Hf(MeCp)2Me(OMe) adsorbed on amorphous SiO2 with 4.1 Si-CH3 per nm², intact molecule, surface coverage 0.69 nm^-2 by r2SCAN+rVV10 (remark: one small patch, and a learned potential made the glass) => closest nonbonded contact between adsorbate O and surface H 2.35 Å, largest Hf-C bond length change upon adsorption -0.043 Å, largest Hf-O bond length change upon adsorption 0.017 Å
NiSi2, B step (close-packed, with a triangular microfacet) on the (111) surface, fluorite structure, unreconstructed, terrace ending in a whole Si-Ni-Si layer, one layer high, from the vicinal (110) surface with terraces 4.4 Å wide, lowest-energy edge termination in PBEsol at midway chemical potentials, whose least coordinated atom is Ni with 6 neighbours, stoichiometric by RPBE on rescaled PBEsol geometries (remark: the same calculation in r2SCAN+rVV10 missed its lab check) => energy to form one repeat length of step edge 287 meV, step formation energy β per unit length 74.2 meV/Å
amorphous InGaZnO4 (cooled at 3 K/ps), Zn atom (bonded to 4 O at 1.95 to 2.08 Å), defect-free, quenched sample 8 by r2SCAN with semicore states (remark: such values missed their lab check; a learned potential made the glass) => nuclear quadrupole coupling constant C_Q of ⁶⁷Zn -16.6 MHz
perovskite SrHfO3 with 1 Y for Hf and 1 F for O in 8 formula units, lowest arrangement found, stress-free, space group P1, pseudocubic axes a ≤ b ≤ c, single domain at 0 K and fixed strain by r2SCAN+rVV10 with PBEsol's Born charges and ε∞ (remark: this method missed its lab check) => lowest principal static dielectric constant 23.9, middle eigenvalue of the static dielectric tensor 25.7, maximum principal static relative permittivity 30.4
SiMe3Cl adsorbed on bare monoclinic HfO2(-111), coverage 0.76 per nm², reacted: split into SiC3H9 (on O) and Cl (on Hf), 1 Si-Cl bond opened by rev-vdW-DF2//r2SCAN+rVV10 (remark: not checked against measurements; other products may be lower) => adsorption energy of the reacted state relative to the gas-phase molecule (negative if exothermic) -2.14 eV
AlN(0001), with three F for every four top Al atoms, band of the Al-F stretch of F bonded to Al (3 modes per cell), cell area 1.0 nm² by PBEsol (remark: not checked against measurements; the slab has an unscreened polarization field) => IR intensity per cell with the field normal to the surface 130 km/mol
one sulfur atom incorporated in MnP-type RhSi at the silicon lattice site 2.6 Å below the (011) surface terminated by silicon, lattice parameters b < a < c by BEEF-vdW on rescaled rev-vdW-DF2 geometries (remark: the same calculation in rev-vdW-DF2 missed its lab check on pure metals) => energy to replace one silicon atom with sulfur, using gaseous H$_{2}$S minus H$_{2}$ as the source and solid silicon as the sink 1.73 eV
AlCu [C2/m], ruthenium-for-aluminum substitution, 4i Wyckoff site of Al, closest atom Cu at a distance of 2.50 Å, unit cell with β = 125° by RPBE (remark: not checked against measurements) => ΔE$_{f}$ relative to the most stable Ru site (Cu-rich limit set by E$_{f}$ = 0 for a native defect) 2.34 eV, ΔE$_{f}$ relative to the most stable Ru site (Al-rich limit set by E$_{f}$ = 0 for a native defect) 3.14 eV, relative formation energy of Ru (most stable site = 0) at chemical potentials midway between the two limits 2.74 eV
Cl adatom on W(110) by detailed balance with unit sticking on rev-vdW-DF2 (remark: this method missed its lab check on binding energies) => log10(k$_{des}$/s⁻¹) at 200 °C -30.4, log10(k$_{des}$/s⁻¹) at 300 °C -22.6, log10(k$_{des}$/s⁻¹) at 400 °C -17.1
gaseous GaH2(OSiMe3)⁻, doublet, anion of: dihydrido(trimethylsiloxo)gallium by ωB97X-D3(BJ) => Hirshfeld spin population on the trimethylsiloxo ligand 0.09
bare Cu(111) slab, reaction [C2F3O2]* + Ru(tmm)(CO)3 → [C2F3O2]Ru(tmm)(CO)2* + CO (Ru(tmm)(CO)3 = tricarbonyl(trimethylenemethane)ruthenium) at a full inhibitor layer of CF3COOH (bound by CF3COOH → C2O2F3* + ½ H2; 6.1 per nm²), cell footprint 1.48 nm², gas pressure set to 10 Pa by transition-state theory on r2SCAN+rVV10 (remark: not checked against measurements; a higher saddle may lie on the way; a spectator ligand has slipped on or left its metal; with estimated vibrations) => Arrhenius activation energy of the surface reaction starting from the adsorbed state at 250 °C 2.66 eV, log10 of the prefactor of the reaction from the adsorbed state in s⁻¹ at 250 °C 13.0, log10 of the surface reaction rate constant relative to the adsorbed state, k in s⁻¹, T = 250 °C -12.6, log10(k_−1/s⁻¹) for the reverse step at 250 °C 10.8, log10 of the reactive sticking probability at 250 °C -28.0
dissociative electron attachment to gas-phase Zr(SH)$_{3}$ forming SH⁻ and Zr(SH)$_{2}$ by B2GP-PLYP-D3(BJ)//ωB97X-D3(BJ) (remark: not checked against measurements; a ground state's spin is unsure) => thermochemical reaction threshold ΔE(0 K) 1.87 eV
dissociation of adsorbed cyclo[CCHCH$_{2}$CHCHCH] into cyclo[CCHCHCHCHCH]* and H* on Co(0001) by r2SCAN+rVV10//rev-vdW-DF2 (remark: not checked against measurements) => energy change of the surface reaction, each species adsorbed on its own -0.63 eV
ordered Mg$_{0.125}$Zn$_{0.875}$Se [F$\bar{4}$3m], zirconium-for-magnesium substitution, alloy with an ordered atomic arrangement by DD-RSH-CAM => E$_{ZPL}$ (hole capture, initial charge +1) 1.73 eV, Franck–Condon shift for hole capture at charge +1 0.33 eV, mean phonon energy E$_{ph}$ for capture of a hole by the +1 charge state 26 meV, lower bound on the Huang–Rhys factor S for hole capture in charge state +1 12.6, classical activation barrier to radiationless hole capture at a centre of charge +1 1.51 eV, luminescence band maximum for radiative capture of a hole by the defect with charge +1 1.41 eV
Ta(NtBu)(NEt2)3 adsorbed on hydroxylated anatase TiO2(001), with 4.7 terminal OH per nm², intact molecule, surface coverage 0.39 nm^-2 by ωB97M-V//r2SCAN+rVV10 (remark: not checked against measurements; the real surface's reconstruction is left out; at best metastable, as a reacted form is lower in r2SCAN+rVV10) => adsorption energy E$_{ads}$ (negative = exothermic) -1.39 eV
amorphous indium gallium oxide with an atomic In:Ga ratio of 2:1, In atom (bonded to 6 O; 3.34 Å from the defect) at interstitial H (charge -1; as a hydroxyl; nearest metals Ga at 2.4 Å, In at 2.6 Å, In at 2.6 Å, Ga at 2.8 Å and In at 2.9 Å) by r2SCAN (remark: such values missed their lab check, which had only other elements; a learned potential made the glass; metals trap two of the electrons, and in HSE06 such forms are almost never as stable as charge +1) => ¹¹⁵In quadrupolar coupling constant C_Q 185 MHz, electric field gradient asymmetry parameter 0.77